Simulation summary

- clean a-InGaZnO4, etch step CCl4(g) → CCl3 (on 1 Ga and 1 O) + Cl (on 2 Zn) (CCl4 breaking its C-Cl bond), surface area of 1.16 nm² per cell: transition-state theory on RPBE//r²SCAN+rVV10 (remark: not checked against measurements; one patch of a glass that a learned potential made; the saddle may be that of another motion) log10 of the reaction rate per free site (s⁻¹) from the gas at 1 Torr and 600 °C -0.7
- low quartz (silicon dioxide), platinum interstitial (Pt(i)), defect charge -1, electron spin 1/2, point symmetry ~C1: HSE06 hybrid DFT (remark: this charge is never the stable one) net spin magnetization summed over all O sites 0.38 electrons, net spin magnetization summed over all Pt sites 0.54 electrons, net spin magnetization summed over all Si sites 0.07 electrons
- Ru Σ7 (0001) twist GB (hcp) with B, 1.33 nm² per solute atom: r2SCAN meta-GGA (remark: not checked against measurements) E_seg^FS (interstitial site in bulk Ru → most stable site on either fracture surface, negative = bound) -1.16 eV